formula & functional & remark & electron injection barrier [eV] & hole injection barrier [eV] \\
\hline
monolayer MoS2 on Cr(100) & r2SCAN+rVV10 with HSE06 band edges & the sheet didn't stay whole; this method failed a lab check: a barrier's change between two contacts, against spectra & 0.992 & 1.086 \\
TiO (001) on top of Al6Ge5 (11-20) & r2SCAN+rVV10 with HSE06 band edges & this method failed a lab check: a barrier's change between two metals on one substrate & 0.34 & 0.47 \\